Relaxed structures from a DFT study of an In vacancy near the interface of Al2O3 on In-terminated InP(001)

They can include metastable forms and reference structures, such as a clean host or a free molecule. Learned potentials proposed many of the starting structures, and made any amorphous part.

A periodic cell (Al58H2In55O98P48, charge -1), relaxed in r2SCAN:
261
Lattice="11.8136 0 0 0 11.8136 0 0.3338 0.4991 31.6408" pbc="T T T"
In 6.452 5.747 0.02
In 0.505 0.165 0.087
O 7.884 10.87 0.115
In 8.986 3.092 0.173
In 11.488 6.343 0.183
In 2.753 3.355 0.259
In 6.065 0.079 0.437
In 8.931 9.267 0.938
In 2.936 9.14 1.028
P 4.509 4.812 1.575
P 7.395 1.83 1.726
P 10.271 4.702 1.726
P 1.524 1.763 1.845
P 7.306 7.535 1.787
P 1.339 7.469 1.87
P 10.639 10.831 1.887
P 4.534 10.715 2.068
In 8.953 0.36 3.237
In 5.882 3.342 3.195
In 11.81 3.253 3.229
In 3.056 6.141 3.256
In 8.831 6.153 3.304
In 2.952 0.407 3.449
In 5.971 9.06 3.393
In 0.037 9.172 3.369
P 1.528 4.696 4.717
P 7.493 10.632 4.725
P 10.338 1.838 4.783
P 4.519 1.865 4.807
P 7.346 4.733 4.804
P 4.407 7.673 4.809
P 10.332 7.66 4.774
P 1.521 10.635 4.858
In 5.986 0.286 6.228
In 0.069 6.204 6.216
In 11.787 0.318 6.278
In 2.988 3.304 6.298
In 8.85 3.265 6.277
In 5.922 6.253 6.316
In 3.01 9.19 6.336
In 8.897 9.162 6.296
P 1.509 1.775 7.707
P 10.371 4.75 7.69
P 1.507 7.695 7.738
P 7.382 1.788 7.75
P 4.418 4.83 7.784
P 7.376 7.763 7.82
P 4.501 10.677 7.762
P 10.32 10.652 7.805
In 5.816 3.236 9.219
In 11.859 3.273 9.165
In 8.9 6.21 9.192
In 11.877 9.178 9.236
In 8.816 0.335 9.29
In 3.044 0.399 9.254
In 2.985 6.324 9.326
In 5.895 9.245 9.374
P 7.413 4.707 10.62
P 4.596 1.683 10.744
P 10.414 1.762 10.65
P 1.5 4.739 10.665
P 10.43 7.627 10.661
P 1.566 10.645 10.679
P 4.428 7.812 10.904
P 7.409 10.681 10.962
In 3.031 3.183 11.993
In 11.863 0.263 12.147
In 8.85 3.162 12.073
In 11.837 6.123 12.197
In 6.005 6.19 12.155
In 8.987 9.056 12.165
In 2.983 9.407 12.473
P 6.212 11.577 12.647
P 7.46 1.463 13.482
P 4.538 4.605 13.525
P 1.58 1.743 13.557
P 10.353 4.566 13.647
P 7.546 7.568 13.649
P 10.428 10.538 13.637
P 1.51 7.614 13.655
In 3.049 11.657 14.532
In 6.228 9.548 14.618
In 5.895 2.964 14.961
In 3.163 6.172 14.969
In 9.046 0.277 15.124
In 11.893 3.13 15.135
In 8.964 6.047 15.212
In 11.724 8.924 15.173
P 4.714 7.832 16.21
P 4.61 1.139 16.261
P 1.368 10.726 16.297
P 1.831 4.541 16.444
P 7.422 10.745 16.515
P 7.329 4.48 16.554
P 10.448 1.697 16.707
P 10.539 7.325 16.779
In 2.97 9.165 17.376
In 8.878 8.997 17.535
In 3.115 2.63 17.554
In 6.246 6.462 17.794
In 8.771 2.999 18.146
In 0.338 0.357 18.166
O 1.552 7.886 18.31
In 6.062 12.062 18.394
In 1.256 5.881 18.46
O 7.296 8.035 18.569
O 1.522 1.961 18.776
O 7.748 1.359 19.122
O 4.389 3.248 19.09
H 9.466 4.043 19.331
O 2.603 10.125 19.273
O 8.593 10.169 19.357
O 3.207 5.902 19.647
O 4.31 0.63 19.715
Al 1.265 8.89 19.718
O 5.583 10.171 19.764
O 0.684 4.523 19.942
Al 4.525 4.764 19.916
O 5.921 5.857 19.851
Al 7.103 9.232 19.866
O 11.374 9.283 19.946
O 11.519 11.729 20.101
Al 1.107 2.837 20.238
Al 10.07 10.601 20.298
Al 3.927 10.792 20.272
Al 4.357 2.178 20.706
O 11.877 6.987 20.746
Al 7.924 1.375 20.927
O 11.382 2.415 21.002
O 6.215 2.149 21.099
O 2.309 8.328 21.068
O 2.578 2.868 21.221
Al 3.024 6.768 21.161
O 9.49 0.417 21.319
Al 0.409 5.463 21.404
O 7.127 8.189 21.351
O 4.71 4 21.52
Al 6.149 6.674 21.454
Al 10.962 8.315 21.507
O 9.562 9.531 21.623
O 8.492 3.018 21.686
Al 11.338 0.739 21.769
O 3.159 10.636 21.965
Al 10.22 3.214 22.117
Al 6.668 3.637 22.091
O 2.093 5.59 22.149
O 4.5 6.854 22.096
O 7.259 11.924 22.125
O 4.241 1.151 22.326
O 10.869 4.852 22.375
O 1.199 0.867 22.544
O 6.881 5.412 22.487
Al 3.042 4.017 22.577
O 9.827 7.359 22.617
Al 2.147 9.244 22.598
Al 8.432 8.543 22.656
O 0.332 9.079 22.66
Al 5.912 1.04 22.797
Al 8.911 11.491 22.994
Al 2.823 12.111 22.984
O 10.804 11.458 23.218
O 10.926 2.3 23.462
O 6.447 2.654 23.55
Al 10.198 5.987 23.623
O 1.572 3.684 23.755
O 2.852 8.071 23.762
O 8.488 9.96 23.845
Al 0.974 2.006 23.946
O 4.123 4.699 23.851
Al 3.768 6.516 23.948
O 7.563 7.681 24.004
Al 11.753 10.223 23.975
O 8.764 1.091 24.147
Al 7.17 5.989 24.199
O 1.774 10.318 24.234
O 8.873 5.168 24.42
O 2.749 1.207 24.533
O 6.09 0.417 24.578
O 11.666 6.324 24.584
Al 7.264 1.726 24.786
O 5.262 6.817 24.834
Al 1.132 5.064 24.854
Al 10.227 1.627 25.095
Al 2.368 8.941 25.233
Al 8.126 8.939 25.273
O 12.015 1.398 25.411
Al 4.985 4.537 25.384
O 6.725 4.75 25.394
O 2.571 5.915 25.363
O 10.96 9.554 25.401
O 6.313 9.553 25.57
O 9.401 7.58 25.747
Al 8.453 4.125 25.892
Al 11.319 7.746 25.859
O 10.149 3.312 25.984
Al 5.369 8.141 26.026
Al 3.647 1.379 26.055
O 4.566 2.95 26.131
Al 6.038 11.231 26.052
O 7.761 2.491 26.235
O 0.995 4.261 26.447
O 1.205 8.294 26.366
O 3.693 8.715 26.356
O 9.682 0.46 26.491
O 4.525 11.799 26.74
O 8.543 9.718 26.881
Al 10.227 10.512 26.874
Al 0.713 0.965 26.999
O 4.46 5.317 27.006
Al 2.576 5.072 27.137
Al 11.367 3.584 27.245
O 11.055 6.532 27.2
Al 9.288 6.647 27.237
O 6.513 7.451 27.241
O 12.03 11.162 27.24
O 2.353 1.432 27.306
O 8.599 5.053 27.431
O 6.896 12.077 27.406
Al 8.379 1.289 27.59
Al 2.56 8.075 27.748
Al 4.778 3.634 27.895
O 11.503 1.987 28.047
O 1.886 6.414 28.1
Al 7.613 8.87 28.246
Al 5.513 6.327 28.271
O 3.036 3.784 28.367
O 10.771 9.431 28.419
Al 5.35 12.147 28.534
O 4.854 2.061 28.626
O 6.12 4.627 28.647
Al 12.047 6.136 28.567
O 4.11 7.537 28.561
O 6.037 9.691 28.614
O 8.521 2.687 28.749
O 8.803 7.485 28.656
O 11.644 4.429 28.822
Al 0.373 10.366 28.78
Al 3.033 1.915 28.94
Al 7.852 4.267 28.913
O 1.965 9.515 28.86
O 9.186 12.141 29.045
O 3.65 11.937 29.334
Al 10.64 1.229 29.431
Al 5.135 8.56 29.578
Al 9.969 8.416 29.679
O 11.43 7.114 29.816
O 8.431 9.557 29.753
O 6.098 7.104 29.93
O 11.772 11.715 29.907
Al 2.988 10.499 29.979
Al 8.02 11.226 30.004
O 6.415 12.03 30.025
O 1.715 2.159 30.15
Al 0.553 3.509 30.188
O 8.108 4.856 30.615
O 10.891 2.501 30.734
O 4.143 9.379 30.731
H 4.261 3.052 30.882
O 1.263 4.765 31.198
O 10.357 8.492 31.426
O 2.09 10.855 31.439

A periodic cell (Al58H2In55O98P48, charge -3), relaxed in r2SCAN:
261
Lattice="11.8136 0 0 0 11.8136 0 0.3338 0.4991 31.6408" pbc="T T T"
In 6.451 5.724 0.024
In 0.501 0.127 0.107
O 7.898 10.84 0.113
In 8.984 3.063 0.172
In 11.487 6.319 0.184
In 2.763 3.322 0.262
In 6.074 0.037 0.445
In 2.941 9.093 1.025
In 8.93 9.234 0.955
P 4.519 4.767 1.562
P 7.41 1.783 1.712
P 10.285 4.657 1.705
P 1.539 1.721 1.836
P 1.355 7.415 1.849
P 7.311 7.491 1.782
P 10.647 10.788 1.889
P 4.553 10.648 2.053
In 11.815 3.202 3.228
In 5.889 3.279 3.183
In 8.96 0.314 3.252
In 3.058 6.081 3.258
In 8.839 6.092 3.293
In 2.972 0.34 3.428
In 5.977 9 3.414
In 0.054 9.114 3.36
P 1.543 4.623 4.706
P 10.36 7.583 4.73
P 7.503 10.576 4.714
P 4.54 1.785 4.771
P 10.361 1.784 4.777
P 7.376 4.638 4.763
P 4.417 7.591 4.805
P 1.557 10.564 4.82
In 0.069 6.126 6.215
In 5.997 0.229 6.251
In 11.837 0.252 6.255
In 2.999 3.194 6.278
In 8.855 3.185 6.3
In 5.938 6.125 6.287
In 3.022 9.121 6.34
In 8.929 9.084 6.261
P 1.529 1.698 7.713
P 4.475 4.65 7.74
P 10.388 4.671 7.693
P 1.514 7.607 7.712
P 7.42 7.63 7.706
P 4.517 10.595 7.745
P 10.377 10.578 7.714
P 7.428 1.69 7.763
In 11.844 3.167 9.201
In 3.008 6.144 9.214
In 8.905 6.144 9.193
In 11.858 9.103 9.205
In 3.079 0.321 9.281
In 5.863 3.099 9.295
In 6.048 9.169 9.287
In 8.832 11.943 9.299
P 7.438 4.649 10.637
P 1.5 4.676 10.649
P 1.531 10.576 10.644
P 10.372 1.688 10.659
P 4.496 7.617 10.651
P 10.389 7.61 10.664
P 4.613 1.56 10.835
P 7.282 10.702 10.84
In 3.045 3.137 12.009
In 8.839 9.137 12.045
In 5.987 6.14 12.14
In 11.856 0.216 12.159
In 8.849 3.126 12.176
In 11.856 6.136 12.163
In 3.05 9.137 12.153
P 4.654 10.718 13.248
P 7.299 1.581 13.393
P 1.527 1.764 13.577
P 4.481 4.626 13.563
P 10.385 4.626 13.618
P 1.526 7.64 13.613
P 7.494 7.601 13.637
P 10.321 10.543 13.611
In 5.907 9.243 14.836
In 3.121 11.968 14.771
In 6.025 3.092 14.941
In 8.835 0.366 14.959
In 3.023 6.109 15.008
In 11.841 3.16 15.127
In 8.931 6.063 15.136
In 11.766 9.041 15.083
P 1.434 10.747 16.326
P 4.629 1.467 16.395
P 4.618 7.601 16.399
P 7.268 10.755 16.429
P 10.386 1.627 16.626
P 7.402 4.553 16.609
P 1.569 4.679 16.555
P 10.479 7.444 16.719
In 2.953 9.105 17.403
In 8.786 9.113 17.49
In 3.041 2.905 17.598
In 6.309 6.424 17.91
In 0.317 0.424 18.115
In 8.831 2.988 18.109
In 6.031 0.362 18.348
In 0.443 6.14 18.37
O 1.498 7.912 18.364
O 7.305 8.071 18.601
O 1.506 2.005 18.772
O 7.751 1.4 19.128
O 4.407 3.282 19.148
H 9.578 4.003 19.306
O 2.65 10.124 19.3
O 8.599 10.21 19.359
O 3.352 5.96 19.666
Al 1.297 8.973 19.727
O 4.323 0.641 19.758
O 5.588 10.164 19.835
O 0.664 4.587 19.887
Al 7.11 9.266 19.895
Al 4.577 4.795 19.967
O 6.049 5.8 19.954
O 11.406 9.327 20
O 11.512 11.769 20.071
Al 1.093 2.91 20.205
Al 10.076 10.631 20.293
Al 3.962 10.802 20.295
O 11.694 6.942 20.65
Al 4.345 2.203 20.708
Al 7.926 1.404 20.922
O 11.393 2.45 21.014
O 6.216 2.162 21.124
Al 3.048 6.783 21.126
O 2.234 8.307 21.101
O 2.555 2.91 21.219
O 9.498 0.445 21.323
Al 0.404 5.481 21.368
O 7.137 8.209 21.383
Al 6.162 6.696 21.509
Al 10.939 8.33 21.5
O 4.717 4.004 21.574
O 9.548 9.554 21.623
Al 11.352 0.759 21.739
O 8.494 3.045 21.7
O 3.149 10.633 21.988
Al 10.224 3.236 22.122
Al 6.655 3.664 22.106
O 2.071 5.626 22.13
O 4.5 6.892 22.135
O 7.271 11.946 22.132
O 4.233 1.175 22.341
O 10.882 4.872 22.387
O 1.198 0.883 22.544
O 6.877 5.43 22.549
Al 3.033 4.051 22.567
O 9.822 7.383 22.644
Al 2.127 9.24 22.616
Al 8.431 8.563 22.671
O 0.308 9.046 22.689
Al 5.914 1.068 22.78
Al 8.919 11.507 22.986
Al 2.821 12.126 22.979
O 10.814 11.469 23.207
O 10.926 2.329 23.478
O 6.448 2.674 23.566
Al 10.201 5.998 23.63
O 1.576 3.7 23.762
O 2.847 8.088 23.789
Al 0.968 2.024 23.94
O 4.104 4.726 23.866
Al 3.779 6.544 23.948
O 8.497 9.979 23.86
O 7.567 7.7 24.03
Al 11.734 10.219 23.977
O 8.773 1.098 24.151
Al 7.174 6.01 24.239
O 1.744 10.317 24.25
O 2.743 1.202 24.54
O 8.882 5.187 24.45
O 6.091 0.426 24.573
O 11.666 6.337 24.597
Al 7.27 1.728 24.781
Al 1.135 5.078 24.857
O 5.265 6.834 24.855
Al 10.233 1.634 25.095
Al 2.356 8.955 25.251
Al 8.132 8.952 25.285
O 12.019 1.406 25.412
Al 4.986 4.535 25.381
O 6.725 4.759 25.42
O 2.564 5.935 25.384
O 10.952 9.558 25.412
O 6.315 9.562 25.581
O 9.403 7.588 25.769
Al 8.454 4.124 25.902
Al 11.317 7.748 25.871
O 10.149 3.31 25.998
Al 5.367 8.156 26.044
Al 6.04 11.242 26.044
Al 3.649 1.375 26.052
O 4.567 2.946 26.126
O 7.762 2.489 26.235
O 0.997 4.261 26.448
O 1.199 8.298 26.386
O 3.687 8.732 26.37
O 9.688 0.459 26.491
O 4.527 11.796 26.738
O 8.545 9.724 26.892
Al 10.229 10.513 26.881
Al 0.721 0.959 26.994
O 4.462 5.31 27.006
Al 2.579 5.072 27.136
Al 11.375 3.575 27.248
O 11.059 6.519 27.205
Al 9.294 6.638 27.245
O 6.52 7.449 27.244
O 12.035 11.158 27.243
O 2.359 1.423 27.307
O 8.601 5.047 27.444
O 6.9 12.074 27.403
Al 8.383 1.285 27.589
Al 2.561 8.068 27.753
Al 4.78 3.626 27.889
O 11.508 1.975 28.044
O 1.889 6.407 28.11
Al 7.618 8.863 28.248
Al 5.52 6.316 28.267
O 3.04 3.777 28.362
O 10.778 9.42 28.417
Al 5.36 12.138 28.535
O 4.859 2.052 28.617
O 6.12 4.616 28.645
Al 12.051 6.12 28.572
O 4.117 7.525 28.551
O 6.038 9.68 28.612
O 8.509 2.674 28.749
O 8.806 7.476 28.66
O 11.648 4.414 28.826
Al 0.381 10.352 28.779
Al 3.039 1.905 28.944
Al 7.85 4.255 28.919
O 1.972 9.506 28.861
O 9.198 12.131 29.042
O 3.662 11.925 29.335
Al 10.658 1.209 29.431
Al 5.142 8.543 29.573
Al 9.974 8.406 29.681
O 8.438 9.55 29.745
O 11.434 7.104 29.815
O 6.101 7.087 29.926
O 11.78 11.693 29.909
Al 2.997 10.488 29.983
Al 8.035 11.216 30.006
O 6.43 12.017 30.02
O 1.711 2.134 30.135
Al 0.558 3.486 30.19
O 8.109 4.839 30.614
O 10.894 2.481 30.726
O 4.148 9.359 30.721
H 4.244 3.006 30.859
O 1.279 4.74 31.189
O 10.359 8.476 31.424
O 2.099 10.829 31.441

A periodic cell (Al58H2In55O98P48, charge -2, net moment 1 μB), relaxed in r2SCAN:
261
Lattice="11.8136 0 0 0 11.8136 0 0.3338 0.4991 31.6408" pbc="T T T"
In 6.453 5.729 0.016
In 0.507 0.135 0.095
O 7.903 10.849 0.11
In 8.987 3.067 0.164
In 11.492 6.323 0.179
In 2.764 3.329 0.251
In 6.079 0.045 0.441
In 8.936 9.242 0.946
In 2.945 9.098 1.018
P 4.523 4.774 1.56
P 7.417 1.791 1.713
P 10.289 4.661 1.703
P 1.545 1.727 1.831
P 1.359 7.421 1.85
P 7.316 7.498 1.777
P 10.654 10.795 1.883
P 4.557 10.654 2.049
In 8.972 0.323 3.243
In 11.823 3.21 3.216
In 5.897 3.291 3.175
In 3.067 6.091 3.251
In 8.846 6.101 3.282
In 2.979 0.349 3.417
In 5.984 9.007 3.401
In 0.061 9.125 3.351
P 1.55 4.632 4.701
P 10.364 7.594 4.726
P 7.508 10.587 4.706
P 4.548 1.793 4.764
P 10.374 1.791 4.776
P 7.38 4.655 4.764
P 4.425 7.604 4.804
P 1.566 10.574 4.818
In 6.004 0.239 6.233
In 11.855 0.265 6.249
In 0.079 6.139 6.197
In 8.936 9.1 6.243
In 3.011 3.205 6.26
In 8.864 3.197 6.28
In 5.948 6.148 6.283
In 3.032 9.135 6.332
P 1.561 1.703 7.716
P 4.481 4.665 7.732
P 10.396 4.684 7.679
P 1.523 7.619 7.706
P 7.42 7.668 7.712
P 4.528 10.611 7.745
P 10.387 10.588 7.706
P 7.434 1.701 7.75
In 11.87 3.187 9.163
In 3.015 6.158 9.198
In 8.919 6.174 9.156
In 11.868 9.114 9.189
In 3.106 0.324 9.29
In 5.863 3.104 9.262
In 6.045 9.201 9.3
In 8.834 11.948 9.266
P 10.404 1.681 10.617
P 1.505 4.69 10.637
P 7.426 4.684 10.594
P 1.538 10.586 10.641
P 4.502 7.625 10.651
P 10.399 7.619 10.652
P 4.638 1.589 10.851
P 7.308 10.732 10.858
In 3.032 3.145 11.993
In 8.951 3.229 12.018
In 8.844 9.128 12.029
In 5.993 6.154 12.136
In 11.867 6.151 12.148
In 3.047 9.138 12.143
In 11.871 0.226 12.153
P 4.645 10.717 13.248
P 4.455 4.649 13.545
P 1.527 1.775 13.573
P 7.56 1.859 13.621
P 10.396 4.641 13.621
P 1.525 7.646 13.612
P 7.497 7.606 13.632
P 10.345 10.522 13.589
In 5.894 9.228 14.826
In 3.101 11.962 14.762
In 8.912 0.244 15.039
In 5.887 3.164 15.033
In 3.002 6.116 15.018
In 11.847 3.16 15.129
In 8.923 6.071 15.134
In 11.768 9.024 15.095
P 1.427 10.745 16.325
P 4.604 1.439 16.412
P 4.611 7.599 16.397
P 7.246 10.734 16.432
P 10.394 1.631 16.636
P 7.401 4.555 16.615
P 1.558 4.681 16.565
P 10.474 7.435 16.723
In 2.951 9.106 17.407
In 8.781 9.099 17.501
In 3.024 2.903 17.614
In 6.289 6.426 17.922
In 0.324 0.403 18.136
In 8.82 2.973 18.122
In 6.026 0.344 18.387
In 0.442 6.143 18.401
O 1.487 7.921 18.353
O 7.289 8.075 18.601
O 1.49 2.003 18.774
O 7.749 1.39 19.131
O 4.401 3.285 19.143
H 9.576 4.021 19.28
O 2.646 10.128 19.294
O 8.592 10.214 19.349
O 3.34 5.961 19.66
Al 1.29 8.976 19.724
O 4.303 0.649 19.751
O 5.592 10.196 19.812
O 0.657 4.58 19.891
Al 7.106 9.271 19.899
Al 4.563 4.795 19.971
O 6.037 5.799 19.952
O 11.397 9.325 19.989
O 11.506 11.768 20.079
Al 1.082 2.902 20.215
Al 10.068 10.633 20.297
Al 3.95 10.811 20.298
O 11.687 6.934 20.632
Al 4.337 2.204 20.717
Al 7.919 1.401 20.932
O 11.377 2.448 21.008
O 6.208 2.16 21.119
Al 3.038 6.781 21.127
O 2.226 8.305 21.092
O 2.549 2.908 21.218
O 9.488 0.438 21.322
Al 0.395 5.477 21.374
O 7.121 8.213 21.38
Al 6.153 6.695 21.513
Al 10.929 8.324 21.491
O 4.707 3.999 21.572
O 9.535 9.541 21.607
O 8.487 3.043 21.693
Al 11.34 0.764 21.756
O 3.143 10.628 21.98
Al 10.215 3.235 22.126
Al 6.646 3.661 22.107
O 2.061 5.624 22.126
O 4.491 6.888 22.13
O 7.26 11.941 22.131
O 4.226 1.164 22.337
O 10.873 4.87 22.388
O 1.194 0.882 22.542
O 6.869 5.426 22.545
Al 3.022 4.05 22.572
O 9.817 7.376 22.634
Al 2.119 9.236 22.612
Al 8.425 8.558 22.669
O 0.3 9.042 22.678
Al 5.905 1.06 22.79
Al 8.908 11.506 22.992
Al 2.812 12.116 22.983
O 10.804 11.46 23.203
O 10.921 2.311 23.466
O 6.441 2.668 23.564
Al 10.193 5.999 23.634
O 1.566 3.7 23.759
O 2.84 8.085 23.782
Al 0.97 2.019 23.944
O 4.098 4.724 23.865
O 8.494 9.974 23.854
Al 3.772 6.542 23.955
O 7.563 7.696 24.023
Al 11.726 10.213 23.972
O 8.764 1.1 24.149
Al 7.164 6.007 24.239
O 1.741 10.316 24.237
O 8.873 5.183 24.445
O 2.738 1.202 24.539
O 6.086 0.422 24.574
O 11.661 6.337 24.594
Al 7.261 1.728 24.786
O 5.264 6.834 24.849
Al 1.128 5.079 24.859
Al 10.226 1.632 25.096
Al 2.353 8.955 25.247
Al 8.128 8.949 25.283
O 12.014 1.405 25.41
Al 4.98 4.529 25.38
O 6.719 4.753 25.416
O 2.56 5.934 25.38
O 10.948 9.555 25.408
O 6.314 9.559 25.576
O 9.399 7.584 25.762
Al 8.45 4.123 25.9
Al 11.314 7.748 25.87
O 10.147 3.311 25.99
Al 5.364 8.155 26.042
Al 6.036 11.237 26.047
Al 3.645 1.372 26.053
O 4.564 2.941 26.125
O 7.759 2.489 26.237
O 0.994 4.261 26.447
O 1.197 8.3 26.381
O 3.685 8.732 26.363
O 9.682 0.458 26.488
O 4.523 11.793 26.737
O 8.543 9.722 26.889
Al 10.225 10.512 26.879
Al 0.715 0.959 26.993
O 4.458 5.307 27.002
Al 2.576 5.07 27.137
Al 11.369 3.576 27.246
O 11.055 6.52 27.202
Al 9.29 6.638 27.243
O 6.52 7.447 27.239
O 12.03 11.157 27.239
O 2.354 1.422 27.306
O 8.599 5.045 27.441
O 6.896 12.075 27.402
Al 8.381 1.284 27.59
Al 2.558 8.069 27.749
Al 4.777 3.624 27.889
O 11.504 1.977 28.042
O 1.887 6.408 28.107
Al 7.618 8.862 28.247
Al 5.518 6.315 28.263
O 3.037 3.776 28.361
O 10.775 9.42 28.415
O 4.116 7.526 28.544
Al 5.357 12.138 28.536
O 4.857 2.051 28.618
O 6.119 4.615 28.642
Al 12.048 6.122 28.569
O 6.038 9.681 28.608
O 8.805 7.476 28.659
O 8.512 2.674 28.751
O 11.645 4.416 28.824
Al 0.379 10.353 28.776
Al 3.037 1.904 28.941
Al 7.848 4.255 28.916
O 1.969 9.506 28.857
O 9.197 12.129 29.037
O 3.658 11.925 29.334
Al 10.653 1.211 29.429
Al 5.14 8.544 29.567
Al 9.974 8.406 29.679
O 8.436 9.548 29.748
O 11.433 7.104 29.812
O 6.099 7.088 29.922
O 11.78 11.696 29.905
Al 2.994 10.487 29.979
Al 8.034 11.216 30.003
O 6.428 12.017 30.02
O 1.713 2.137 30.138
Al 0.557 3.489 30.186
O 8.108 4.841 30.612
O 10.895 2.482 30.726
O 4.146 9.359 30.716
H 4.254 3.02 30.857
O 1.278 4.743 31.188
O 10.363 8.478 31.423
O 2.098 10.831 31.439
